First-principles data

1. monoclinic O$_8$PbSn$_3$ (No. 10): r2SCAN+rVV10 mass loss as O$_2$ in the first decomposition step 1.4 %
2. trigonal Ag$_2$CrO$_2$ (No. 164): DFT (r2SCAN) mass loss as O$_2$ in the first decomposition step 2.7 %